Computed values

crystal; space group; functional; bulk modulus B0 [GPa]
YZr2N3; I4/mmm; r2SCAN; 226
Li3MgGeP3; C2221; r2SCAN; 53
GaO; Imm2; r2SCAN; 77
PbSi2O6; P-31m; r2SCAN; 217